According to HISS, Ba3Hf3As2P4 (P-1, no. 2) has a D(E) averaged from about 0.4 eV below to about 0.4 eV above E_F of 0.073 states/eV per atom and an excess enthalpy over a mechanical mixture of R-3m BaHfAs2 and R-3m BaHfP2 of 2.735 meV/atom.
According to DFT (r2SCAN), the (0 0 1) facet of α-neptunium (8.3 Å slab) has a ⟨d_NN⟩ of 2.399 Å, a film thickness (nucleus to nucleus) of 8.005 Å and a shortest interatomic contact of 2.318 Å.
According to hybrid DFT (HSE06), a S dopant on a Te site in a sheet of Zr3Se4Te2 (x_S = 10%) has an EA of 4.88 eV.
According to HSE06+D3(BJ), a 2D slab of Pt3TeS2Se3 (Cm, no. 8) (1L) (remark: doubtful) has an ionization potential of 5.84 eV.